First-principles data

Crystal, System, Functional, Remark, Result
metathesis reaction GaF₃ + Ga(CH₃)₃ → Ga(CH₃)F₂ + Ga(CH₃)₂F in the gas phase, -, PBE0-D3(BJ)//ωB97X-D3(BJ), not checked against measurements, H(products) − H(reactants) at 298 K -73.6 kJ mol⁻¹
protolytic elimination of HCl from WOCl₄ + PH₃ to form WO(PH₂)Cl₃ in the gas phase, -, r2SCAN-D4//ωB97X-D3(BJ), the same calculation in ωB97M-V missed its lab check on transition metals' reaction enthalpies, H(products) − H(reactants) at 298 K 62.7 kJ mol⁻¹
"YCl₃ + SiH₂Cl₂ → Y(SiHCl₂)Cl₂ + HCl (silylation, gas phase)", -, PBE0-D3(BJ)//ωB97X-D3(BJ), not checked against measurements; a species has a lower isomer; an atom bridges the metal and another atom in the product, H(products) − H(reactants) at 298 K 147.9 kJ mol⁻¹
gas-phase abstraction Cu(P(CH3)3)(acac) + NH2 → Cu(CH3C(O)CHC(CH2)O)(P(CH3)3) + NH3, acac: acetylacetonate, ωB97M-V//ωB97X-D3(BJ), this method missed its lab check on transition metals' reaction enthalpies, H(products) − H(reactants) at 298 K -50.9 kJ mol⁻¹; reaction free energy ΔG at 100 °C and 1 bar -51.0 kJ mol⁻¹; reaction free energy ΔG at 200 °C and 1 bar -51.4 kJ mol⁻¹; reaction free energy ΔG at 300 °C and 1 bar -51.8 kJ mol⁻¹; reaction free energy ΔG at 400 °C and 1 bar -52.3 kJ mol⁻¹
"NiCl₂ + SiHCl₃ → Ni(SiCl₃)Cl + HCl (silylation, gas phase)", -, PW6B95-D3(BJ)//ωB97X-D3(BJ), not checked against measurements; an atom bridges the metal and another atom in the product, H(products) − H(reactants) at 298 K 93.8 kJ mol⁻¹
protolytic elimination of H₂ from GeH₄ + CH₃C(O)OH to form GeH₃OC(CH₃)(O) in the gas phase, -, PW6B95-D3(BJ)//ωB97X-D3(BJ), -, H(products) − H(reactants) at 298 K -24.1 kJ mol⁻¹
the gas-phase oxidative addition RhH(CO)3 + Si2H6 → RhH(SiH3)2(CO)3, -, CCSD(T)//ωB97X-D3(BJ), the same calculation in ωB97M-V missed its lab check on transition metals' reaction enthalpies, H(products) − H(reactants) at 298 K -105.6 kJ mol⁻¹
the gas-phase protolysis GaF3 + HN(CH3)2 → Ga(N(CH3)2)F2 + HF, -, CCSD(T)//ωB97X-D3(BJ), -, H(products) − H(reactants) at 298 K 13.2 kJ mol⁻¹
the gas-phase silylation Ti(CH3)Cl3 + SiH2Cl2 → Ti(SiHCl2)Cl3 + CH4, -, PBE0-D3(BJ)//ωB97X-D3(BJ), not checked against measurements, H(products) − H(reactants) at 298 K -6.6 kJ mol⁻¹
"protolysis of CpRh(C2H4)2 by CH₃CH₂OH in the gas phase, giving Rh(CH₃CH₂O)(C₂H₄)₂ and cyclopentadiene", -, PBE0-D3(BJ)//ωB97X-D3(BJ), the same calculation in ωB97M-V missed its lab check on transition metals' reaction enthalpies, H(products) − H(reactants) at 298 K 162.8 kJ mol⁻¹
protolytic elimination of HI from TiHI₃ + H₂ to form TiH₂I₂ in the gas phase, -, r2SCAN-D4//ωB97X-D3(BJ), the same calculation in ωB97M-V missed its lab check on transition metals' reaction enthalpies, H(products) − H(reactants) at 298 K 192.1 kJ mol⁻¹
gas-phase reaction Hf(CH3)2Cp2 + SiH3OSiOSiH3 → Hf(Si(CH3)(OSiH3)2)(CH3)Cp2, "second reactant: a molecular model of a twofold Si, which is a silylene; surface modeled: silica", PW6B95-D3(BJ)//ωB97X-D3(BJ), not checked against measurements, H(products) − H(reactants) at 298 K -172.3 kJ mol⁻¹
formation of RhH(SH)Cl(CO)₂ from RhCl(CO)₂ and H₂S by gas-phase oxidative addition, -, PBE0-D3(BJ)//ωB97X-D3(BJ), the same calculation in ωB97M-V missed its lab check on transition metals' reaction enthalpies, H(products) − H(reactants) at 298 K -41.7 kJ mol⁻¹
gas-phase reaction Pt(acac)2 + SiH₂Cl₂ → Pt(SiHCl₂)(acac) + Hacac, "Hacac: acetylacetone (enol), acac: acetylacetonate", ωB97M-V//ωB97X-D3(BJ), not checked against measurements; an atom bridges the metal and another atom in the product, H(products) − H(reactants) at 298 K 45.5 kJ mol⁻¹; reaction free energy ΔG at 100 °C and 1 bar 29.7 kJ mol⁻¹; reaction free energy ΔG at 200 °C and 1 bar 25.4 kJ mol⁻¹; reaction free energy ΔG at 300 °C and 1 bar 21.2 kJ mol⁻¹; reaction free energy ΔG at 400 °C and 1 bar 17.0 kJ mol⁻¹
"SnCl₂ + SiH₂Cl₂ → Sn(SiHCl₂)Cl + HCl (silylation, gas phase)", -, PW6B95-D3(BJ)//ωB97X-D3(BJ), not checked against measurements, H(products) − H(reactants) at 298 K 125.7 kJ mol⁻¹
"WO₂Cl₂ + HCOOH → WO(HCOO)(OH)Cl₂ (addition, gas phase)", -, r2SCAN-D4//ωB97X-D3(BJ), not checked against measurements, H(products) − H(reactants) at 298 K -52.9 kJ mol⁻¹